Compound  System  Theory  TS bond length of the new O-Al bond [angstrom]  TS bond length of the new H-Al bond [angstrom]  Saddle-point distance R(O···H) of the bond broken in the reaction [angstrom]  Lower limit on ν_i of the TS imaginary mode [cm^-1]
clean AlN(0001)-2×2 with Al adatoms  reaction H2O(g) → OH* + H* (dissociative adsorption; OH goes to the Al rest atom and H to the Al adatom) at an adatom and the nearest rest atom (bare Al and bare Al), 1.00 nm² cell  r²SCAN+rVV10  1.80  1.98  1.35  1208